Computed values

When gaseous CoFCl(tmeda)⁺ (quintet, cation of: chlorofluoro(tetramethylethylenediamine)cobalt) is calculated with ωB97X-D3(BJ), the Co Hirshfeld charge is 0.50 e, the F Hirshfeld charge is -0.23 e, the Cl Hirshfeld charge is -0.11 e, the Hirshfeld charge on the tetramethylethylenediamine ligand is 0.84 e, the Hirshfeld Nα − Nβ for the Co atom is 3.02 and the Hirshfeld Nα − Nβ for the F atom is 0.29.